First-principles data

According to HSE06, CsNa2ScP2O8 (P-3m1) has a lowest zone-centre optic mode frequency (negative when imaginary) of -136.0 cm⁻¹. According to PET-OMat-S (machine-learned potential), Ag2NiCu (P4/mmm) has a shear modulus (VRH average) of 35.49 GPa, an E_VRH of 97.02 GPa, a C11 of 166.3 GPa, a C12 of 84.35 GPa, a C13 of 115.2 GPa and a C33 of 130.9 GPa. According to PBEsol, Pb2Sn2SeTe3 (R3m) (under biaxial strain of +1% in the (0001) plane) has an atomic volume of 31 Å³ per atom. According to HSE06, BaCa4Cd (P4/mmm) has a N(E) within ~0.4 eV of E_F of 0.877 states/eV per atom.